Simulation summary

reaction AlH* → Al* + H* on Al/Cu-terminated η2-CuAl(001) (axes b < c < a) by harmonic transition-state theory on r2SCAN+rVV10//rev-vdW-DF2 (remark: the same calculation in rev-vdW-DF2 missed its lab check on barriers) -> log10(kf/s⁻¹) at 200 °C 4.7, log10(kf/s⁻¹) at 300 °C 6.2, log10(kf/s⁻¹) at 400 °C 7.2, base-10 logarithm of the per-site reverse rate constant in s⁻¹ at 300 °C and unit coverages 8.5
amorphous gallium zinc oxide with an atomic Ga:Zn ratio of 5:1, O atom (bonded to 3 Ga; 2.90 Å from the defect) at an O vacancy with one H 2.2 Å away (charge -1; as H on metal; the missing O was bonded to 2 Ga and 1 Zn; the metals nearest to the vacant site are Ga at 1.4 Å, Ga at 1.6 Å, Zn at 2.4 Å, Ga at 2.7 Å and Zn at 3.1 Å) by LAK on r2SCAN geometries (remark: such values missed their lab check; a learned potential made the glass; metals trap two of the electrons) -> ¹⁷O quadrupolar coupling constant C_Q 6.04 MHz
hydroxylated hexagonal La2O3(0001) surface with 10.0 OH/nm², band of the bend of OH bonded to three La (one mode per cell) at the reacting site after the step O-H* + SiMe3(NMe2) → O-SiMe3* + HNMe2, supercell cross-section 1.2 nm² by r2SCAN+rVV10 (remark: such values missed their lab check in r2SCAN+rVV10; one of several forms of this termination; the product may have lower forms) -> band position (harmonic approximation) 500 cm-1
gas-phase MoOCl3 + CH3CH(CH3)OH ⟶ MoO(CH3CH(CH3)O)Cl2 + HCl by transition-state theory with Eckart tunneling on ωB97M-V//ωB97X-D3(BJ) (remark: this method missed its lab check on rates; overstated, as the saddle lies below the reactants) -> log10 rate constant (cm3 molecule-1 s-1, 100 °C, high-P limit) -13.0, log10 rate constant (cm3 molecule-1 s-1, 200 °C, high-P limit) -13.6, log10 rate constant (cm3 molecule-1 s-1, 300 °C, high-P limit) -14.0, log10 rate constant (cm3 molecule-1 s-1, 400 °C, high-P limit) -14.3
Si2CN4 [Aea2], Bi on C's site, with the pure elements as reservoirs by r2SCAN with HSE06 band edges (remark: not converged with the cell's size; not checked against measurements) -> midgap formation energy 3.83 eV, defect charge state q (EF at midgap) -1 e
Cl on O's site in amorphous In-Ga oxide (In:Ga = 1:1) by HISS (remark: a learned potential made the glass; not checked against measurements; the sites that gave a value needn't be typical) -> standard deviation over sites of the Fermi level, counted upwards from the conduction band minimum, at which the ion takes two electrons and parts into a neutral O vacancy and a distant ion (charge +1) 0.44 eV
aqueous cleavage of the Si-O bond of Si(OH)3-OB(OH)3⁻ (a cluster model of borosilicate glass) by H3PO4 with H3O⁺, extra explicit H2O: 3, etchant: 1 mol/L, preassociated, mechanism: associative, path: alternative to lowest found by ωB97M-V/C-PCM//B3LYP-D4 (remark: this method missed its lab check) -> overall free-energy barrier ΔG‡ (25 °C, largest climb from the reactants or any earlier minimum) 66.2 kJ mol⁻¹
interstitial F in amorphous In-Ga-Zn oxide (In:Ga:Zn = 2:3:1), charge -1, as a fluoride ion, with F bonded to In at 2.12 Å, In at 2.17 Å by r2SCAN meta-GGA (remark: a learned potential made the glass) -> wavenumber of the highest harmonic normal mode of the defect in a frozen host 400 cm-1, net charge on that F (Bader partitioning) -0.78 e